First-principles data

P42/nmc HfO$_2$ with 12.5% of the cations replaced by La and compensating V_O on 3.12% of O sites, in a layered dopant ordering that fills neighbouring cation planes one after another perpendicular to the polar phase's a axis (stress-free, Hf28La4O62 cell) was studied in LDA (remark: not checked against measurements; the tetragonal cell is distorted, and is tetragonal only on average), where its calculated band gap E$_g$ (counting any defect levels) equals 4.04 eV.
Within LAK on r²SCAN geometries, indium-doped cubic ZnS (space group F-43m), 1.56% Zn-site substitution, 4.0×10²⁰ cm⁻³ (periodic array of neutral dopants, at the undoped r2SCAN lattice, no spin-orbit coupling) (remark: not checked against measurements) is found to have a calculated ⟨E⟩ − E$_v$ of the majority-spin impurity band in the bandgap of 2.71 eV, a calculated E$_{min}$ − E$_{VBM}$ for the majority-spin impurity band in the gap of 2.56 eV, a calculated top of the majority-spin in-gap impurity band relative to the VBM of 2.74 eV, an in-gap impurity band filling (majority spin) of 100 %, an In site-projected character of the majority-spin impurity band (IB) within the bandgap of 43 % and an in-gap IB weight on the NN atoms of In (majority spin, ↑) of 46 %.
Within r2SCAN, an O atom (bonded to 1 Ga and 2 Zn; 3.63 Å from the defect) at interstitial H (charge +1; as a hydroxyl; nearest metals Ga at 2.2 Å, Zn at 2.3 Å, Zn at 2.3 Å, Zn at 2.7 Å and Zn at 2.8 Å) in amorphous indium gallium zinc oxide with an atomic ratio of In:Ga:Zn = 1:3:6 (remark: such values missed their lab check; a learned potential made the glass; includes a lasting rearrangement of the glass) is found to have an oxygen-17 quadrupolar coupling C_Q of 5.54 MHz and an EFG tensor asymmetry of 0.81.
P on O's site in wurtzite ZnO (P63mc) (net spin 0 μB at charge +7 and 1 μB at charge +6) was studied in HSE06 (remark: it has rearranged away from the named sites; the same atoms are lower as another defect; an unsure charge correction), where its (6+/7+) level relative to the valence band maximum equals 0.25 eV and its (6+/7+) level's depth below the conduction band minimum equals 2.29 eV.
Within HISS, a hydrogen interstitial defect (H$_{\mathrm{i}}$) in cubic boron arsenide (F$\bar{4}$3m) (net spin 1 μB at charge 0 and 0 μB at charge -1, in a metastable form at charge 0) (remark: such values missed their lab check) is found to have a reorganization energy in charge state 0, from the optimized geometry of charge state -1 of 0.20 eV, a mean number of phonons emitted (Huang–Rhys factor) on relaxing in charge state 0 from the charge -1 geometry of 7.7, an effective mode energy in charge state 0, one-dimensional 0/-1 configuration coordinate of 26 meV, a reorganization energy in charge state -1, from the optimized geometry of charge state 0 of 0.55 eV, a mean number of phonons emitted (Huang–Rhys factor) on relaxing in charge state -1 from the charge 0 geometry of 15 and an effective mode energy in charge state -1, one-dimensional 0/-1 configuration coordinate of 38 meV.
Within HISS, a substitutional iridium dopant (Ir$_{\mathrm{Si}}$) in Si (silicon) (net spin 1 μB at charge 0 and 0 μB at charge -1) (remark: such values missed their lab check) is found to have an emission bandwidth at 0 K for hole capture by a center of charge -1 of 0.12 eV.
Within r²SCAN+rVV10, perovskite BaZrO3 with 1 N for O and 1 F for O in 8 formula units (lowest arrangement found, stress-free, space group Pmm2) (remark: not checked against measurements; its symmetry isn't settled) is found to have a calculated band gap E$_g$ of 3.29 eV.
SiH$_3$Cl* → SiH$_2$Cl* + H* on Br-precovered, Si-terminated tetragonal WSi$_2$(112) (6.4 Br/nm²) (1.24 nm² cell) was studied in r²SCAN+rVV10//rev-vdW-DF2 (remark: the same calculation in rev-vdW-DF2 missed its lab check on clean surfaces' barriers; the layer has a lower arrangement that the search missed; the surface itself rearranges; the layer rearranges into a higher form than its reference, and a lower one may exist), where its transition-state energy relative to the gas-phase reactant equals 0.84 eV.
Within r²SCAN+rVV10 + harmonic transition-state theory on rescaled rev-vdW-DF2 geometries and vibrations, outward diffusion of H at the Ni-terminated δ-Ni2Si(100) surface (axes b < a < c, the most weakly bound atom of an adsorbed layer of 9.6 H atoms/nm² (5 per cell), with the others left on the surface, from its most stable site up to 2.15 Å deep to that on the surface, no tunneling) (remark: not checked against measurements) is found to have a log₁₀[k(200 °C)/s⁻¹] of 8.2, a log₁₀[k(300 °C)/s⁻¹] of 9.0 and a log₁₀[k(400 °C)/s⁻¹] of 9.6.
Within r²SCAN+rVV10, Pca2₁ ZrO$_2$:C (3.12% anion-site substitution, 3.12% of O sites vacant for charge compensation) (stress-free, Zr32C2O60 cell) is found to have an effective CN of Zr of 6.5, a mean bond length around Zr of 2.148 angstrom, an effective CN of O of 3.4, a mean bond length around O of 2.147 angstrom, an effective CN of C of 3.9 and a mean bond length around C of 2.175 angstrom.
Within r²SCAN (VASP), iron on an indium site at a coherent twin boundary (CTB) on (111) in InP (indium phosphide) (F$\bar{4}$3m) (a rotation twin, charge 0) is found to have a relaxation volume Ω$_{rel}$ in the bulk-like region distant from the fault of -14.9 Å³.
Within r2SCAN, O substituting for N at the Σ7 (21-30) twin boundary in WC-type TaN (one solute atom per 0.90 nm²) (remark: not checked against measurements) is found to have an energy change on moving the solute from a substitutional site in bulk TaN to the most stable segregation site of -1.36 eV.
Within PBEsol ΔSCF on r²SCAN+rVV10 geometries, an N atom (in a molecule with no bond to the surface; bonded to 2 C; accepting an H bond from O) of intact adsorbed imidazole on (101)-oriented α-cristobalite SiO$_2$ with surface concentrations of 2.4 × 10¹⁴ OSi(CH3)3/cm² and 2.4 × 10¹⁴ OH/cm² (coverage 0.61 per nm²) (remark: not checked against measurements; one of several forms of this termination) is found to have a core-level N 1s binding-energy shift (relative to N bonded to 2 C in gaseous imidazole) of -0.45 eV.
A Si dangling bond (backed by two Si and one Ge, a centre of the Pb family) near the interface of SiO$_2$ on fully strained Si$_{0.75}$Ge$_{0.25}$(001) (a$_∥$ = a_Si) (0.9 Å into the Si0.75Ge0.25 from interface 1, total charge 0, reaction: Si-H + H2S → Si-SH + H2) was studied in HISS (remark: one path at one site in one model; the reactants have a lower arrangement; the products have a lower arrangement; not checked against measurements), where its reaction energy (negative = exothermic) equals 0.10 eV.
Within r²SCAN+rVV10, a top Ti atom (originally bonded to 5 O) carrying 3 dmae (the surface has 3 H on its O atoms; dmae = 2-dimethylaminoethoxide) on bare anatase TiO2(101) (1.55 nm² cell) (remark: a state may be metastable; crowded by its periodic images) is found to have an atoms-in-molecules (AIM) Bader charge of Ti of 2.35 e, a total ligand charge by Bader partitioning of -1.58 e, a distance the Ti atom is displaced outwards of 0.38 angstrom, a shortest bond length between the Ti atom and the surface of 1.91 angstrom and a CN of Ti to the surface (remaining bonds, excluding ligands) of 3.
Within r2SCAN, a Zn atom (bonded to 3 O; to 4 O without the defect; 3.34 Å from the defect) at an O vacancy (charge +2; the missing O was bonded to 4 Zn; nearest metals Zn at 2.0 Å, Zn at 2.4 Å, Zn at 2.8 Å, Zn at 2.8 Å and Zn at 3.1 Å) in amorphous In-Zn oxide (In:Zn = 1:2) (remark: not checked against measurements; a learned potential made the glass; includes a lasting rearrangement of the glass; without the cell's charged background, about 0.2 eV higher per unit of positive charge; with the core hole its sign may differ) is found to have an initial-state Zn 1s core-level shift (CLS) from the mean Zn binding energy in the defect-free film of 0.65 eV and an initial-state contribution to the Zn 1s binding energy shift, referenced to the same atom with no defect present of 0.71 eV.
Within B3LYP-D4/C-PCM, splitting of Si(OH)$_3$–CH$_3$ (a cluster mimicking low-k organosilica) at the Si–C bond by HF$_2$⁻ under aqueous conditions (4 further explicit waters, etchant at 1 mol/L, associative path) (remark: this method missed its lab check) is found to have a ΔG at 25 °C from the lower to the upper of the two points defining the ωB97M-V barrier of 177.1 kJ/mol.
The recoil ejection of MoF from the surface of initially bare Mo(110), then modified (added F: 7.2 per nm²) (kick along the outward normal to the group MoF as a whole with ligands that it shared with its neighbours, which has 10 Mo-Mo, 1 Mo-F and 2 F-Mo bonds to the surface and whose Mo lies 1.40 Å below the highest atom, 0.84 nm² cell at 0 K, one trajectory after a recoil of 9.206 eV) was studied in r²SCAN molecular dynamics, where its max. displacement in the slab as the MoF group gets clear equals 0.54 angstrom.
interstitial carbon near the 4H-SiC(11$\bar{2}$0)/SiO$_2$ interface (4.6 Å into the amorphous SiO2 from interface 2, bonded to 1 O + 1 Si at charge +2, bonded to 1 O + 2 Si at charge -2) was studied in HISS (remark: one site in one model; a metastable level in HSE06; includes a wider rearrangement of the stack; its rebonding leaves an atom further out short of a bond; not converged with the cell's size; the same calculation in HSE06 missed its lab check), where its (+2/+1) charge transition level above the VBM of 4H-SiC equals 2.04 eV.
Within PBEsol ΔSCF on r²SCAN+rVV10 geometries, a surface Al atom (bonded to F and 3 N; 1.7 Å below the adsorbate-free surface's top heavy atom; one of 5 alike) beside intact adsorbed SiH2Cl2 on AlN(0001), with three F for every four top Al atoms (coverage 1.00 per nm²) (remark: its lab check passed, but had no case like this; the slab has an unscreened polarization field; the slab's own field lowers the top's lines by roughly 0.55 eV against the substrate's; at best metastable, as a reacted form is lower; a bond of the surface opens) is found to have an aluminum 2p3/2 core-electron binding energy shift (ΔCEBE) from the same level in the substrate of -0.38 eV.
Within rev-vdW-DF2 on r²SCAN+rVV10 geometries, one H2 molecule in Na$_2$Si$_2$O$_5$ in the amorphous state (remark: not checked against measurements; a learned potential made the glass; in some cells the top is approximate, as no saddle converged, or one of the path's saddles is unconfirmed, so the barrier may be too low, or a lower path may be missing) is found to have a median percolation barrier for permeation through 5 glass cells, each measured from the free gas of 0.72 eV and a median migration energy E$_m$ of 5 model cells (deepest site to the peak of the lowest-barrier path across the glass) of 0.76 eV.
Within r2SCAN, a Ga dangling bond (backed by three As) with added F near the interface of HfO2 on GaAs(110) (0.9 Å into the GaAs from interface 2, the lower (110) face of GaAs against HfO2) (remark: one site in one model; shallow levels aren't counted; a lower structure may be missing; the passivant also bonds to other atoms) is found to have a stable charge state q for E$_F$ anywhere in the GaAs band gap of 0.00 e.
ZnEt2 adsorbed on GaN(0001), with three F for every four top Ga atoms (coverage 0.95 per nm², reacted: split into ZnC2H5 (on F) and C2H5 (on Ga), 1 Zn-C bond opened) was studied in rev-vdW-DF2//r²SCAN+rVV10 (remark: not checked against measurements; the slab has an unscreened polarization field; other products may be lower), where its reactive adsorption energy from the gas (negative if exothermic) equals -2.80 eV.
A Ga atom (with a share of the trapped electrons; neighbours O at 1.83, 1.92 and 1.96 Å; nearest metal Ga at 2.51 Å; 1.61 Å from the defect) at an O vacancy (charge 0; the missing O was bonded to 3 Ga; nearest metals Ga at 1.6 Å, Ga at 1.6 Å, Ga at 2.7 Å, Ga at 3.1 Å and Ga at 3.6 Å) in Ga$_2$O$_3$ in the amorphous state was studied in LAK on r²SCAN geometries (remark: such values missed their lab check; a learned potential made the glass), where its C_Q(⁷¹Ga) equals -29.0 MHz and its EFG tensor asymmetry equals 0.42.
Within r2SCAN, an O atom (bonded to 1 In and 2 Zn; 3.54 Å from the defect) at an O vacancy with one H 3.0 Å away (charge -1; as H on metal; the missing O was bonded to 2 In and 1 Zn; the metals nearest to the vacant site are In at 1.4 Å, In at 2.4 Å, Zn at 2.6 Å, Ga at 3.1 Å and In at 3.7 Å) in a-InGaZnO$_4$ at a low density of 4.75 g/cm³ (remark: not checked against measurements; a learned potential made the glass; metals trap two of the electrons, and in HSE06 such forms are almost never as stable as charge +1; without the cell's charged background, about 0.2 eV higher per unit of positive charge; with the core hole its sign may differ) is found to have an initial-state O 1s core-level shift (CLS) from the mean O binding energy in the defect-free film of -0.61 eV and an initial-state contribution to the O 1s binding energy shift, referenced to the same atom with no defect present of -0.08 eV.
N on O's site next to Ta on Hf's site in monoclinic HfO2 (P21/c) (on the O site with 3 Hf neighbours at a mean 2.08 Å, net spin 1 μB at charge +3 and 0 μB at charge +2, in a metastable form at charge +3) was studied in DD-r²SCAN (remark: one charge is never the lowest (negative U); the pair isn't bound at some charges; such values missed their lab check), where its reorganization energy in charge state +3, from the optimized geometry of charge state +2 equals 1.36 eV, its mean number of phonons emitted (Huang–Rhys factor) on relaxing in charge state +3 from the charge +2 geometry equals 34, its effective mode energy in charge state +3, one-dimensional +3/+2 configuration coordinate equals 35 meV, its reorganization energy in charge state +2, from the optimized geometry of charge state +3 equals 1.39 eV, its mean number of phonons emitted (Huang–Rhys factor) on relaxing in charge state +2 from the charge +3 geometry equals 34 and its effective mode energy in charge state +2, one-dimensional +3/+2 configuration coordinate equals 36 meV.
Within HSE06, As on Si's site next to Cl on C's site in 4H-SiC (P63mc) (on the hexagonal site of Si and the quasi-cubic site of C, net spin 1 μB at charge +3 and 0 μB at charge +2) (remark: the pair isn't bound at some charges; such values missed their lab check) is found to have a reorganization energy in charge state +3, from the optimized geometry of charge state +2 of 0.53 eV, a mean number of phonons emitted (Huang–Rhys factor) on relaxing in charge state +3 from the charge +2 geometry of 18, an effective mode energy in charge state +3, one-dimensional +3/+2 configuration coordinate of 26 meV, a reorganization energy in charge state +2, from the optimized geometry of charge state +3 of 0.51 eV, a mean number of phonons emitted (Huang–Rhys factor) on relaxing in charge state +2 from the charge +3 geometry of 13 and an effective mode energy in charge state +2, one-dimensional +3/+2 configuration coordinate of 35 meV.
The reaction O-Ta(NMe2)4* + H2O → O-Ta(NMe2)3(OH)* + HNMe2 (co-reactant's ligand exchange; following O-H* + Ta(NMe2)5 → O-Ta(NMe2)4* + HNMe2; the grafted Ta is bonded to one O of the surface) on hydroxyl-covered (0001) face of hexagonal La$_2$O$_3$ with an areal density of 10.0 OH nm⁻² (1.20 nm² cell) was studied in transition-state theory on rev-vdW-DF2//r²SCAN+rVV10 (remark: r2SCAN+rVV10 missed its lab check on barriers; a higher saddle may lie on the way; the barrier may be largely the molecule's release from another site), where its log₁₀ of the rate of crossing the barrier from the gas, per free site, in s⁻¹, at p = 1 Torr and T = 100 °C equals 1.4, its log₁₀ of the rate of crossing the barrier from the gas, per free site, in s⁻¹, at p = 1 Torr and T = 200 °C equals 1.6, its log₁₀ of the rate of crossing the barrier from the gas, per free site, in s⁻¹, at p = 1 Torr and T = 300 °C equals 1.7, its log₁₀ of the rate of crossing the barrier from the gas, per free site, in s⁻¹, at p = 1 Torr and T = 400 °C equals 1.8, its lg(k/s⁻¹), adsorbed state → TS, at 100 °C equals 2.0 and its lg(k/s⁻¹), adsorbed state → TS, at 200 °C equals 4.3.
An O atom (bonded to 3 In and 1 Zn at 1.95 to 2.25 Å) in amorphous In-Zn mixed oxide with a molar In-to-Zn ratio of 2:1 (defect-free, quenched sample 7) was studied in r2SCAN (remark: such values missed their lab check; a learned potential made the glass), where its oxygen-17 quadrupolar coupling C_Q equals -1.93 MHz and its EFG tensor asymmetry equals 0.53.
B interstitial at the coincidence-site-lattice interface between tetragonal MoSi$_2$(110) and Ti-terminated TiN(111) (most stable interstitial site, one solute atom per 0.71 nm², matched at 4:9 surface cells, rotated by 0.1°, TiN strained by 0.9% and 0.6%) was studied in r2SCAN (remark: not checked against measurements; an idealized interface, with no sites tried inside the TiN), where its E$_{segr}$ vs interstitial solute in bulk MoSi$_2$ (<0 = bound) equals -1.53 eV.
the aqueous equilibrium [Zn(H2PO4)2(H2O)3] + H2PO4⁻ ⇌ [Zn(H2PO4)3(H2O)3]⁻ (ligand, in any protonation state: phosphate) was studied in LC-ωPBE-D3(BJ)/SMD//B3LYP-D4 with no outer waters (remark: the same calculation in ωB97M-V/SMD missed its lab check; the method's mean absolute error on like measurements is 10.4 log units), where its lg K for complex formation at 25 °C equals 3.0.
SiH3 adsorbed on Si-terminated CoSi2(111) precovered with 0.7 iPr-dad per nm² (1.49 nm² cell, iPr-dad: 1,4-diisopropyl-1,4-diazabutadiene) was studied in optB88-vdW//rev-vdW-DF2 (remark: the same calculation in rev-vdW-DF2 missed its lab check on clean surfaces), where its formation energy ΔE$_f$ with respect to gaseous SiH$_4$ and H$_2$ equals -0.91 eV.